Computed values

Within hybrid DFT (HSE06), Sc3OsC4 (space group Immm) (remark: not checked against measurements; the lattice has imaginary phonons at 295 K in one or more functionals) is found to have a total Fermi surface area, summed over both spins of 15.8 Å⁻², a mean Fermi velocity vF of 5.43 ×10⁵ m/s and a N(EF) of 0.217 states/(eV atom).